DFT results

zirconium cobalt germanide (ZrCoGe) [Pnma] by r²SCAN+DMFT at 600 K with a fixed double counting => relative change in ρ at one-tenth of the assumed scattering rate 73 %
wurtz-stannite AgCd₂GaS₄ by AMSET without the carriers' screening of phonons (r²SCAN's bands fitted to HSE06's, with spin-orbit coupling) => μn at 600 K from AMSET 79 cm²/(V s), peak n-type thermoelectric power factor S²σ at 600 K from AMSET 3.5 μW/(cm K²), Seebeck coefficient calculated with AMSET at 600 K and an electron concentration of 10¹⁹ cm⁻³ -183 uV/K, maximum n-type thermoelectric figure of merit at 600 K for an assumed κL 0.18, AMSET electron mobility along the second-best axis at 600 K 76 cm²/(V s), polar optical phonon scattering rate of electrons in the pure crystal at 600 K 104.7 per ps
HfIr2 [Cmmm] by r²SCAN => atomic volume 16.0 Å³ per atom
Au-Pb-Sn compound AuPb₂Sn [I-42m] by the Boltzmann equation for a metal (r²SCAN, scaled by Ziman's formula, with PBEsol's spin-orbit correction) => phonon-limited resistivity at 77 K from the Ziman formula (r2SCAN, including any spin-orbit correction) 31.09 μΩ·cm
ordered ZnTe₀.₂₅S₀.₇₅ [R3m] by HSE => net magnetization 0.00 Bohr magnetons per atom
TiTe5 [Cmcm] by optB86b-vdW => net magnetization 0.00 Bohr magnetons per atom
potassium hafnium oxide (K₄Hf₅O₁₂) [P-3m1], temperature: 300, mass of: K, mass: 156.4 by Boltzmann equation in the hybrid HSE06, with K's mass set to 156.4 => proportion of lattice thermal conductivity due to interband phonon tunnelling at 300 K (Boltzmann transport, HSE06, modified mass for one element) 13.50 %, 4ph share of the total scattering rate of heat-carrying phonons at 300 K (HSE06 phonon BTE, mass substitution on one element) 9.9 %, κL-weighted median phonon MFP at 300 K (HSE06 BTE, one element's atomic mass modified) 29.8 nm, κ_lat(300 K) along the a axis from the BTE with HSE06 force constants and mass substitution on one element 3.97 W/m·K, HSE06 phonon thermal conductivity in the b direction at 300 K from Boltzmann transport theory with one element's mass artificially altered 3.97 W/m·K, c-axis lattice thermal conductivity κl at T = 300 K from Boltzmann transport with the HSE06 hybrid functional and a modified mass for one element 2.73 W/m·K
copper beryllium gallium selenide (CuBe₂GaSe₄) [I-42m] by HSE => theoretical lowest direct bandgap 2.87 eV
HfSiAs [P4/nmm] by Eliashberg theory (on r²SCAN's linear response, with PBEsol's spin-orbit correction) => λep⟨(ħω)²⟩ in r²SCAN, including any correction for spin–orbit coupling 232 meV², Allen-Dynes logarithmic average frequency ωln (r2SCAN, any SOC correction included) 18.8 meV
Na-Mg-In compound Na₂Mg₅In₃ [I4/mmm] by r²SCAN+rVV10 => net magnetization 0.00 Bohr magnetons per atom
Sr3Zn2Bi4 [C2/m] by r²SCAN => ΔEf -0.70 eV/atom
TaNi4Al3 [R-3m] by r²SCAN => atomic volume 12.5 Å³ per atom
hafnium tantalum boride (HfTaB₄) [P6/mmm] by Meep, on r²SCAN => wire-grid extinction ratio (ER) at λ = 365 nm 27.5 dB, optical transmission through the wire-grid polarizer (WGP) at 365 nm 65 %
Sr₄GeN₄ [C2/c] by HSE => theoretical Eg 2.03 eV
pyrite-type ZnSe2 [Pa-3] by r²SCAN+rVV10 => calculated density 6.01 g/cm^3, E_hull (compound itself excluded from the hull) 107 meV per atom, crystal binding energy relative to isolated atoms 2.81 eV/atom
lutetium cadmium carbide (Lu₃CdC₂) [P6₃/mmc] by r²SCAN => net magnetization 0.00 Bohr magnetons per atom
BaH(OH) [Pnma] by DD-r²SCANH with spin-orbit coupling => excess of the smallest direct bandgap over the fundamental bandgap at the DD-r2SCANH level 0.14 eV
Hf-Zr-Ni compound HfZr₂Ni [Cmcm] by Meep, on r²SCAN => wire-grid extinction ratio (ER) at λ = 365 nm 28.2 dB, optical transmission through the wire-grid polarizer (WGP) at 365 nm 67 %
molybdenum nitride (Mo₃N₂) [C2/m] by r²SCAN => bulk modulus B 337 GPa
Zr6FeTe2 [P-62m], (21-30) surface by r²SCAN => surface energy 1.29 J/m²
Ga₃SiCN₃ [Pm] by DD-r²SCANH with spin-orbit coupling => theoretical Eg 4.37 eV
Mo-Pd compound MoPd₇ [C2/m] by r²SCAN => elastic shear modulus 75 GPa, E 201 GPa
Li-Mg-Ni compound Li₃Mg₄Ni [P4/mmm], spin-orbit: if heavy by phonons alone in r²SCAN, at 300 K => phonon-limited electrical resistivity at 300 K (r2SCAN, including any spin-orbit correction) 9.63 μΩ·cm, electron mean free path λ at 300 K (r2SCAN, with any SOC correction) 12.6 nm
zirconium molybdenum nitride (ZrMo₃N₄) [Pm-3m] by r²SCAN => metric chroma (C*) 15, CIELAB L* 82, CIELAB a* 1, yellowness (b*) 15, plasma energy (minimum over polarisation directions) 4.85 eV, ωp,mid/ωp,max (principal values) 1